Formula  Space group  Theory  Result
CeOAt  P4/nmm  r²SCAN+rVV10  electrons per atom (filled shells, At 6p) 5.3; band centre from the valence band top (filled shells, At 6p) -3.19 eV
C24H16Br4Cu2FeN8  P-1  r²SCAN+rVV10  electrons per atom (filled shells, Cu 3d) 9.6; band centre from the valence band top (filled shells, Cu 3d) -1.71 eV; electrons per atom (filled shells, Fe 3d) 6.5; band centre from the valence band top (filled shells, Fe 3d) -1.14 eV; electrons per atom (filled shells, C 2p) 2.5; band centre from the valence band top (filled shells, C 2p) -5.66 eV
C11H14N2O3Pt  P-1  r²SCAN+rVV10  electrons per atom (filled shells, C 2p) 2.7; band centre from the valence band top (filled shells, C 2p) -5.67 eV; electrons per atom (filled shells, O 2p) 4.5; band centre from the valence band top (filled shells, O 2p) -4.69 eV
BaNiBiAs  P4/nmm, No. 129  r²SCAN+rVV10  electrons per atom (filled shells, Ba 5p) 6.0; band centre from the Fermi level (filled shells, Ba 5p) -13.68 eV; electrons per atom (filled shells, Ni 3d) 8.9; band centre from the Fermi level (filled shells, Ni 3d) -1.89 eV; electrons per atom (filled shells, Bi 6s) 1.8; band centre from the Fermi level (filled shells, Bi 6s) -10.65 eV
Ca<sub>8</sub>Ag<sub>2</sub>In  Cm, No. 8  r2SCAN  electrons per atom (filled shells, Ag 4d) 9.9; band centre from the Fermi level (filled shells, Ag 4d) -4.84 eV; electrons per atom (filled shells, In 5s) 1.7; band centre from the Fermi level (filled shells, In 5s) -5.28 eV; electrons per atom (filled shells, In 5p) 3.9; band centre from the Fermi level (filled shells, In 5p) -1.22 eV
Y<sub>2</sub>Pt<sub>4</sub>ZnSi<sub>3</sub>  P-4m2, No. 115  r2SCAN  electrons per atom (filled shells, Y 4d) 2.1; band centre from the Fermi level (filled shells, Y 4d) -2.89 eV; electrons per atom (filled shells, Pt 5d) 9.0; band centre from the Fermi level (filled shells, Pt 5d) -4.29 eV; electrons per atom (filled shells, Zn 3d) 9.9; band centre from the Fermi level (filled shells, Zn 3d) -7.57 eV
C<sub>15</sub>H<sub>13</sub>Cl<sub>2</sub>N<sub>3</sub>O<sub>5</sub>Pt  P-1, No. 2  r²SCAN+rVV10  electrons per atom (filled shells, C 2p) 2.6; band centre from the valence band top (filled shells, C 2p) -5.95 eV; electrons per atom (filled shells, O 2p) 4.7; band centre from the valence band top (filled shells, O 2p) -4.48 eV; electrons per atom (filled shells, Cl 3p) 3.5; band centre from the valence band top (filled shells, Cl 3p) -3.78 eV
La6Sn2GeTe3  C2/m  r²SCAN+rVV10  electrons per atom (filled shells, Te 5s) 1.6; band centre from the Fermi level (filled shells, Te 5s) -11.37 eV; electrons per atom (filled shells, Te 5p) 4.5; band centre from the Fermi level (filled shells, Te 5p) -3.11 eV
HfRh8  I4/mmm  r2SCAN  electrons per atom (filled shells, Hf 5d) 2.9; band centre from the Fermi level (filled shells, Hf 5d) -3.01 eV; electrons per atom (filled shells, Rh 4d) 8.2; band centre from the Fermi level (filled shells, Rh 4d) -2.80 eV
Cr<sub>2</sub>AlC  R3m, No. 160  r2SCAN  electrons per atom (filled shells, Cr 3d) 5.1; band centre from the Fermi level (filled shells, Cr 3d) -2.60 eV; electrons per atom (filled shells, Al 3p) 2.2; band centre from the Fermi level (filled shells, Al 3p) -3.84 eV; electrons per atom (filled shells, C 2p) 3.2; band centre from the Fermi level (filled shells, C 2p) -5.00 eV
hexagonal CeRu3B2 (cerium ruthenium boride)  P6/mmm  r2SCAN  electrons per atom (filled shells, Ce 5d) 2.3; band centre from the Fermi level (filled shells, Ce 5d) -2.57 eV; electrons per atom (filled shells, Ce 4f) 1.1; band centre from the Fermi level (filled shells, Ce 4f) -0.87 eV; electrons per atom (filled shells, Ru 4d) 7.2; band centre from the Fermi level (filled shells, Ru 4d) -2.59 eV
BiRuTe  P21/c  r2SCAN  electrons per atom (filled shells, Te 5s) 1.7; band centre from the valence band top (filled shells, Te 5s) -11.93 eV; electrons per atom (filled shells, Te 5p) 4.0; band centre from the valence band top (filled shells, Te 5p) -3.83 eV